Calculated properties

[MACE-MPA-0 (machine-learned potential)] Ti4NbW3Cu4 (space group Amm2): energy relative to the I4mm order = -0.505 meV/atom
[DFT (LDA)] BrF₂I₃Rb₂ (space group Amm2), Amm2 order with 0% unlike pairs (remark: doubtful: it includes the strain energy of another functional's geometry): energy relative to the I4mm order = 16.76 meV/atom
[PET-OMat-S+D3(BJ) (machine-learned potential)] In₃N₇Sc₄ (space group I4/mmm), I4/mmm order with 38% unlike pairs: energy relative to the I4mm order = -2.160 meV/atom
[vdW-DF3-opt1] AsGeRu₂Sr (space group Cm) (remark: doubtful: it includes the strain energy of another functional's geometry): energy relative to the I4mm order = 4.575 meV/atom
[hybrid DFT (HSE06)] CoGdPbSi₂ (space group Aem2) (remark: doubtful: it includes the strain energy of another functional's geometry): energy relative to the I4mm order = -56.10 meV/atom
[hybrid DFT (HSE06)] AuHf₂Pt₃Zr₂ (space group Pmm2) (remark: doubtful: it includes the strain energy of another functional's geometry): energy relative to the I4mm order = -12.09 meV/atom
[hybrid DFT (HSE06)] As₂Ni₄P₂PdRh₃ (space group Amm2) (remark: doubtful: it includes the strain energy of another functional's geometry): energy relative to the I4mm order = -2.836 meV/atom
[DFT-PBEsol] AsCo₂MgP (space group Fmm2), Fmm2 order (remark: doubtful: the cells may be in different spin or electronic states, so their differences needn't come from the stated change): energy relative to the I4mm order = 1.250 meV/atom
[DFT (r2SCAN)] Co₅IrNi (space group Cmcm) (remark: doubtful): energy relative to the I4mm order = -26.16 meV/atom
[hybrid DFT (HSE06)] InGaAlSb3 (space group Pm) (remark: doubtful: it includes the strain energy of another functional's geometry): energy relative to the I4mm order = -2.226 meV/atom
[SevenNet-l3i5 (machine-learned potential)] Ag₂TiV₃Zr₆ (space group Cmmm): energy relative to the I4mm order = -0.418 meV/atom
[r²SCAN+SOC] MoPdVW (space group P4mm), P4mm order with 43% unlike pairs (remark: doubtful: it includes the strain energy of another functional's geometry): energy relative to the I4mm order = -36.83 meV/atom